{"compound": "ordered Zr0.5Ti0.5N(110) surface", "space_group": "P4/mmm, No. 123", "system": "8.8 Å thick film", "method": "DFT-PBEsol", "density of states within about 0.2 eV of the Fermi energy [states/eV per atom]": 0.459}
{"compound": "Na2PbO2", "space_group": "P212121", "method": "DFT-PBEsol", "calculated direct band gap [eV]": 2.336}
{"compound": "TiAl4", "space_group": "C2/m", "method": "DFT-PBE", "volume per atom [Å3/atom]": 16.7}
{"compound": "Ca4F6BrCl", "space_group": "Pm, No. 6", "method": "DFT-PBEsol", "remark": "doubtful", "orientationally averaged effective hole mass (harmonic average) [m_e]": 1.423}
{"compound": "Au2WS4", "space_group": "P-42m", "system": "sheet, 1 layer", "method": "HSE06@PBE", "calculated direct band gap [eV]": 2.007}
{"compound": "Al2Ga4InSb7", "space_group": "P1, No. 1", "system": "Zn incorporated on the Al sublattice (ZnAl) (site 2 of 2), 1 out of 4", "method": "DFT-PBE", "a [Å]": 4.405, "length of lattice vector b [Å]": 7.678, "cell length c [Å]": 13.34, "average bond length at the dopant site (4 nearest neighbors) [Å]": 2.662, "change in cell volume per atom [%]": -0.522}
{"compound": "Te", "system": "(0001)-oriented film, ~12 Å thick", "method": "r²SCAN+D3(BJ)", "E_vac − E_CBM [eV]": 5.02}
{"compound": "Cs2TeSeO8", "space_group": "I-4m2, No. 119", "method": "MACE-MPA-0 (machine-learned potential)", "remark": "doubtful: it relaxed to a cell whose proportions differ from the given one's by over 8%", "volume per atom [Å3/atom]": 25.2}
{"compound": "ordered Zr0.5Ti0.5S2", "space_group": "P-3m1, No. 164", "system": "neutral Zr vacancy (VZr), calculated in a cell of 24 atoms", "method": "vdW-DF-C09", "remark": "doubtful: the moment doesn't fit the electron count, so bands are partly filled on this k-mesh", "calculated E_LUMO − E_HOMO [eV]": 0.000}
{"compound": "Hf2ZrSeS5", "system": "neutral Hf-on-Zr antisite in a sheet, 36-atom cell, from the pure elements", "method": "r²SCAN+D3(BJ)+SOC", "remark": "doubtful: it includes the strain energy of another functional's geometry", "defect formation energy [eV]": -0.04}
{"compound": "L11 PdPt", "space_group": "R-3m, No. 166", "method": "PET-OMAD-S (machine-learned potential)", "E_f [eV per atom]": -0.05}
{"compound": "FeB-type TiSi(100) surface", "system": "12.9 Å thick film", "method": "optB86b-vdW", "density of states within about 0.2 eV of the Fermi energy [states/eV per atom]": 0.544}
{"compound": "PbSnTe2", "space_group": "R-3m", "system": "(11-20) surface, 9.0 Å film", "method": "hybrid DFT (HSE06)", "calculated direct band gap [eV]": 1.089}
{"compound": "Sn5SiGe6", "space_group": "P3m1", "system": "As substituting for Ge (site 5 of 6), 5.56% As", "method": "DFT (LDA)", "calculated E_LUMO − E_HOMO [eV]": 0.000}
{"compound": "Bi3SbSe2Te4", "space_group": "Cm, No. 8", "system": "2D sheet, 1 monolayer", "method": "PBE+D3(BJ)", "calculated direct band gap [eV]": 1.154}
{"compound": "fcc Ag(001) surface", "system": "12.2 Å thick film", "method": "DFT-PBEsol", "work function [eV]": 4.36, "experimental value": "work function = 4.64 eV (fcc, single crystal, (001) face)"}
{"compound": "Pb3Se2Te(001) surface", "space_group": "Immm, No. 71", "system": "13.2 Å thick film", "method": "DFT-PBEsol", "IP [eV]": 4.63}
{"compound": "ordered HgS0.5Se0.5", "space_group": "P3m1, No. 156", "method": "PBEsol+D3", "E_f [eV per atom]": -0.25}
{"compound": "Al4PSb2As", "space_group": "I-4", "method": "DFT-PBEsol", "CBM effective mass [m_e]": 0.31}
{"compound": "NbHfSe4", "space_group": "P2/m, No. 10", "system": "2D sheet, 2-layer-thick film", "method": "DFT (LDA)", "remark": "doubtful", "density of states within about 0.2 eV of the Fermi energy [states/eV per atom]": 0.466}
{"compound": "PtHfGe2(100) surface", "space_group": "Pmn21, No. 31", "system": "3.8 Å thick film", "method": "DFT-PBE", "remark": "doubtful: the gap is so narrow that the bands may be crossed or inverted", "calculated electronic band gap [eV]": 0.11}
{"compound": "CuCo(11-20) surface", "space_group": "P-6m2, No. 187", "system": "7.4 Å thick film", "method": "DFT-PBEsol", "net magnetization [μ_B/atom]": 0.83}
{"compound": "CsCl-type RuSc", "system": "Zr incorporated on the Sc sublattice (ZrSc), dopant: Zr, 12.5%", "method": "DFT (r2SCAN)", "a [Å]": 3.201, "average bond length at the dopant site (8 nearest neighbors) [Å]": 2.762, "change in cell volume per atom [%]": 0.705}
{"compound": "ordered Hf0.5Ti0.5O2(010) surface", "space_group": "P21/m, No. 11", "system": "5.8 Å thick film", "method": "hybrid DFT (HSE06)", "calculated direct band gap [eV]": 5.869}
{"compound": "ZrTiFe2H2", "space_group": "Amm2", "system": "(010) surface, 9.0 Å film", "method": "DFT (r2SCAN)", "remark": "doubtful", "work function [eV]": 3.50}
{"compound": "In3Y", "system": "(111)-oriented film, thickness of about 10 Å, with substitution of the outermost In by Tl", "method": "r²SCAN+rVV10", "work function [eV]": 3.95}
{"compound": "Al4Cd2Se3S5", "space_group": "Cm, No. 8", "method": "PET-MAD-S 1.6 (machine-learned potential)", "E_f [eV per atom]": -1.07}
{"compound": "NbTaY2O8", "space_group": "C2, No. 5", "system": "neutral Nb-on-Y antisite (NbY) (site 2 of 2), calculated in a cell of 24 atoms", "method": "DFT (LDA)", "total magnetization of the cell [Bohr magnetons]": 1.975, "largest single-site spin moment (m_max) [Bohr magnetons]": 0.896}
{"compound": "Cr2SbBr2I", "space_group": "Pmm2", "system": "sheet, 1 layer", "method": "rev-vdW-DF2", "remark": "doubtful", "density of states within about 0.2 eV of the Fermi energy [states/eV per atom]": 0.586}
{"compound": "double perovskite MoZnSr2O6", "space_group": "I4/m, No. 87", "system": "Ta incorporated on the Mo sublattice (TaMo), 1 out of 4", "method": "r²SCAN+D3(BJ)-ATM", "ΔE_sub [eV]": -1.41}
{"compound": "LaGdH6", "space_group": "R-3m", "method": "DFT-PBE", "a [Å]": 3.821, "cell length c [Å]": 18.79}
{"compound": "Ni3Sb(100) surface", "space_group": "Pmmn, No. 59", "system": "6.3 Å thick film", "method": "DFT-PBEsol", "work function [eV]": 4.73}